First-principles data

With r²SCAN+rVV10, we obtain for ML PtS2/Ti(0001) (remark: the sheet didn't stay whole) an unrelaxed work of separation W_sep of 5.96 J/m^2, a sheet-to-surface distance of 1.78 angstrom, a WF of the contact of 4.62 eV and a shift of the vacuum level caused by the 2D overlayer of 1.15 eV.
With r²SCAN+rVV10, we obtain for monolayer WSSe (Se side down) on Ag(110) an unrelaxed work of separation W_sep of 0.668 J/m^2, a sheet-to-surface distance of 2.66 angstrom, a WF of the contact of 4.16 eV and a shift of the vacuum level caused by the 2D overlayer of 0.470 eV.
Calculations on monolayer BiOCl on ZrSiS with r²SCAN+rVV10 yield an unrelaxed work of separation W_sep of 0.231 J/m^2, a sheet-to-surface distance of 3.23 angstrom, a WF of the contact of 4.82 eV and a shift of the vacuum level caused by the 2D overlayer of -0.0192 eV.
With r²SCAN+rVV10, we obtain for ML MoSe2/NiSi2(110) an unrelaxed work of separation W_sep of 0.377 J/m^2, a sheet-to-surface distance of 3.31 angstrom, a WF of the contact of 4.94 eV and a shift of the vacuum level caused by the 2D overlayer of -0.137 eV.